LaYMn$_{2}$Si$_{2}$C (No. 8) was studied in r2SCAN, where its shortest Mn–C bond length equals 1.91 Å, its shortest Mn–Si bond length equals 2.46 Å, its shortest Y–C bond length equals 2.58 Å and its shortest La–C bond length equals 2.72 Å.